Calculations on H2O2/F⁻ oxidation of the Si-Si bond in the silicon cluster model SiH(OH)2-SiH3, in water (nonconcerted oxidation, 3 additional explicit H₂O, 1 M preformed etchant complex) with B3LYP-D4/C-PCM (remark: this method missed its lab check) yield an increase in Gibbs energy at 25 °C across the pair of points setting the barrier in ωB97M-V of 57.5 kJ/mol.
With B3LYP-D4/C-PCM, we obtain for GeH2(OH)-SiH3 + NH4⁺/F⁻ (aqueous Ge–Si cleavage, SiGe cluster model) (3 additional explicit water molecules, 1 M preassociated etchant, associative pathway) (remark: this method missed its lab check; ωB97M-V's barriers for Ge and SiGe are far above those from measured etch rates) an increase in Gibbs energy at 25 °C across the pair of points setting the barrier in ωB97M-V of 142.3 kJ/mol.
Calculations on the aqueous oxidation of the Ge-Si bond of GeH(OH)2-SiH3 (a cluster model of SiGe) by H2O2 with HF (3 further explicit waters, etchant at 1 mol/L, its parts already together, multistep oxidation) with B3LYP-D4/C-PCM (remark: this method missed its lab check; B3LYP-D4 and ωB97M-V disagree, so the saddle may be misplaced; ωB97M-V's barriers for Ge and SiGe are far above those from measured etch rates) yield an increase in Gibbs energy at 25 °C across the pair of points setting the barrier in ωB97M-V of 41.8 kJ/mol.
With B3LYP-D4/C-PCM, we obtain for the aqueous cleavage of the Si-H bond of Si-H at a corner of a ten-atom cage cut from silicon and capped with H, as on a (111) face (a cluster model of silicon) by NH2O⁻ (3 additional explicit H₂O, etchant at 1 mol L⁻¹, associative reaction path) (remark: this method missed its lab check) an increase in Gibbs energy at 25 °C across the pair of points setting the barrier in ωB97M-V of 116.7 kJ/mol.
With B3LYP-D4/C-PCM, we obtain for Si-Si bond breaking in SiHF-Si by H2O with H3PO4 assistance, edge site, ten-atom Si cage with H termination, (100)-face cluster model, aqueous (3 additional explicit H₂O, etchant at 1 mol L⁻¹, associative reaction path) (remark: this method missed its lab check) an increase in Gibbs energy at 25 °C across the pair of points setting the barrier in ωB97M-V of 97.6 kJ/mol.
With B3LYP-D4/C-PCM, we obtain for the aqueous cleavage of the Ge-O bond of Ge(GeH3)(OH)2-OGeH3 (a cluster model of germanium's native oxide) by HF with H3O⁺ (3 further explicit waters, etchant at 1 mol/L, its parts already together, associative path) (remark: this method missed its lab check) an increase in Gibbs energy at 25 °C across the pair of points setting the barrier in ωB97M-V of 18.0 kJ/mol.
Calculations on Si–N bond cleavage by aqueous HF2⁻ in the silicon nitride cluster model Si(OH)3-NH2 (2 additional explicit H₂O, etchant at 1 mol L⁻¹, associative reaction path) with B3LYP-D4/C-PCM (remark: this method missed its lab check; ωB97M-V's Si-N barriers are far below those from measured etch rates) yield an increase in Gibbs energy at 25 °C across the pair of points setting the barrier in ωB97M-V of 33.9 kJ/mol.
With B3LYP-D4/C-PCM, we obtain for the aqueous cleavage of the Si-N bond of SiF2-NH in the ring SiF2NH(SiH2NH)3 (a cluster model of silicon nitride) by H3PO4 (3 further explicit waters, etchant at 1 mol/L, associative path) (remark: this method missed its lab check; ωB97M-V's Si-N barriers are far below those from measured etch rates) an increase in Gibbs energy at 25 °C across the pair of points setting the barrier in ωB97M-V of 50.3 kJ/mol.
With B3LYP-D4/C-PCM, we obtain for aqueous Si-Si bond oxidation by H2O2 with added NH3 in the SiH2(OH)-SiH3 cluster used to model silicon (nonconcerted oxidation, 3 additional explicit H₂O, 1 M preformed etchant complex) (remark: this method missed its lab check) an increase in Gibbs energy at 25 °C across the pair of points setting the barrier in ωB97M-V of 53.7 kJ/mol.
With B3LYP-D4/C-PCM, we obtain for Si-Si scission by NH2O⁻(aq) (Si model cluster: Si(SiH3)2F-SiH3) (3 additional explicit H₂O, etchant at 1 mol L⁻¹, associative reaction path) (remark: this method missed its lab check; rough, as its top isn't a saddle) an increase in Gibbs energy at 25 °C across the pair of points setting the barrier in ωB97M-V of 61.6 kJ/mol.
Calculations on Ge-H bond breaking of GeH2(SiH3)-H, modeling SiGe, by water with the help of NH3 in aqueous medium (3 extra explicit H2O, [etchant] = 1 M, direct route, no adduct) with B3LYP-D4/C-PCM (remark: this method missed its lab check; ωB97M-V's barriers for Ge and SiGe are far above those from measured etch rates) yield an increase in Gibbs energy at 25 °C across the pair of points setting the barrier in ωB97M-V of 150.3 kJ/mol.
With B3LYP-D4/C-PCM, we obtain for the aqueous oxidation of the Ge-Si bond of Ge(OH)2-Si on an edge of a ten-atom cage cut from silicon and capped with H, as on a (100) face, with Si elsewhere (a cluster model of SiGe) by HO2⁻ (3 further explicit waters, etchant at 1 mol/L, multistep oxidation) (remark: this method missed its lab check; ωB97M-V's barriers for Ge and SiGe are far above those from measured etch rates) an increase in Gibbs energy at 25 °C across the pair of points setting the barrier in ωB97M-V of 14.5 kJ/mol.
Calculations on the aqueous HF + H3O⁺ etch step on an oxidized Sn nitride surface (cluster SnF3-NHSn(OH)3, Sn-N bond broken) (3 extra explicit H2O, [preassociated etchant] = 1 M, via initial coordination of the entering group to the metal) with B3LYP-D4/C-PCM (remark: this method missed its lab check; the metal has fewer neighbors than in many solids, so may react far more easily than its film; the metal may hold too few waters; ωB97M-V's barriers on metals are below measured ones; forms with a further bridge, which can be much lower, were left out) yield an increase in Gibbs energy at 25 °C across the pair of points setting the barrier in ωB97M-V of 102.4 kJ/mol.
Calculations on Si-H bond cleavage in SiH3-H by HF in the presence of H3O⁺ in water (3 more waters included explicitly, 1 mol dm⁻³ etchant with its components already associated, proceeds directly with no adduct) with B3LYP-D4/C-PCM (remark: this method missed its lab check) yield an increase in Gibbs energy at 25 °C across the pair of points setting the barrier in ωB97M-V of 108.5 kJ/mol.
With B3LYP-D4/C-PCM, we obtain for the reaction of the OH⁻ anion with Si(GeH3)(OH)2–GeH3 (model compound for SiGe) that cleaves the Si–Ge linkage in water (2 additional explicit H₂O, etchant at 1 mol L⁻¹, associative reaction path) (remark: this method missed its lab check; ωB97M-V's barriers for Ge and SiGe are far above those from measured etch rates) an increase in Gibbs energy at 25 °C across the pair of points setting the barrier in ωB97M-V of 62.9 kJ/mol.
With B3LYP-D4/C-PCM, we obtain for the aqueous cleavage of the Si-N bond of SiF3-N(SiH3)2 (a cluster model of silicon nitride) by OH⁻ (4 further explicit waters, etchant at 1 mol/L, associative path) (remark: this method missed its lab check; ωB97M-V's Si-N barriers are far below those from measured etch rates) an increase in Gibbs energy at 25 °C across the pair of points setting the barrier in ωB97M-V of 80.0 kJ/mol.